First-principles data

formula; case; functional; remark; result
substitutional Re on the Ta site in amorphous Ta₄N₅; averaged over sites; r2SCAN; a learned potential made the glass; "Bader charge on the Re atom 1.02 e; Bader atomic volume of Re 14.9 Å³; atomic magnetic moment of Re 0.0 μB; first-neighbour distance of the Re atom 2.07 Å"
gas-phase insertion WH2Cp2 + SiCl2 → WH(SiHCl2)Cp2; -; transition-state theory with Eckart tunneling on PBE0-D3(BJ)//ωB97X-D3(BJ); "the same calculation in ωB97M-V missed its lab check on rates; may be far slower at low pressure"; "common logarithm of the high-pressure limiting rate coefficient in cm³ molecule⁻¹ s⁻¹ at 100 °C -17.0; common logarithm of the high-pressure limiting rate coefficient in cm³ molecule⁻¹ s⁻¹ at 200 °C -16.6; common logarithm of the high-pressure limiting rate coefficient in cm³ molecule⁻¹ s⁻¹ at 300 °C -16.3; common logarithm of the high-pressure limiting rate coefficient in cm³ molecule⁻¹ s⁻¹ at 400 °C -16.1"
reaction NH₃* + Cl* → NH₂* + HCl* on the Ni(111) surface; -; rev-vdW-DF2; not checked against measurements; energy of reaction with all species adsorbed separately 1.71 eV
rearranged form of bare β-Si3N4(0001), after replacing 2 N by 3 O at 0.7 places per nm²; 1.50 nm^2 surface supercell; r2SCAN+rVV10; -; "mean atoms-in-molecules (AIM) charge by Bader partitioning for added O with Si coordination number 2 -1.66 e; average O–Si distance for added O with 2 bonded Si neighbours 1.667 Å"
amorphous In-Zn oxide (In:Zn = 1:5); "H atom (neighbours Zn at 1.73 Å (which has 4 O), Zn at 1.76 Å (4 O); nearest O at 2.44 and 2.47 Å) at interstitial H (charge 0; as H on metal; nearest metals Zn at 1.7 Å, Zn at 1.8 Å, Zn at 2.9 Å, Zn at 3.2 Å and Zn at 3.2 Å)"; r2SCAN; "a learned potential made the glass; this form is never the stable one in HSE06"; "isotropic ¹H HFCC 568 MHz; ¹H hyperfine interaction along the principal axis of weakest coupling 568 MHz; intermediate-magnitude principal value of the ¹H hyperfine tensor 569 MHz; ¹H HFCC (largest-magnitude principal component) 569 MHz"
polar orthorhombic (Pca21) Hf0.5Zr0.5O2 with In on 12.5% of the cation sites and compensating vacancies on 3.12% of the O sites; stress-free, one quasi-random Hf14Zr14In4O62 cell, uniform polarization reversal through the tetragonal structure; HSE06 on r2SCAN+rVV10 geometries; "not checked against measurements; the tetragonal structure is distorted"; polarisation switching barrier 29.4 meV per formula unit
dissociation of adsorbed CH₃NC(CH₂)NCH₃ into CH₃NC(CH₂)NCH₂* and H* on Si-terminated NiSi₂(111); -; rev-vdW-DF2; "this method missed its lab check; the barrier may be too low, as DFT didn't follow the whole path"; activation barrier relative to the adsorbed reactant 1.15 eV
amorphous In-Ga-Zn oxide (In:Ga:Zn = 2:1:1); "O atom (bonded to 1 In, 1 Ga and 1 Zn; 3.76 Å from the defect) at interstitial H (charge -1; as a hydroxyl; nearest metals Ga at 2.4 Å, Zn at 2.5 Å, In at 2.6 Å, Zn at 2.7 Å and Ga at 3.1 Å)"; r2SCAN; "such values missed their lab check; a learned potential made the glass; metals trap two of the electrons, and in HSE06 such forms are almost never as stable as charge +1; includes a lasting rearrangement of the glass"; "¹⁷O quadrupolar coupling constant C_Q 4.68 MHz; quadrupolar asymmetry 0.49"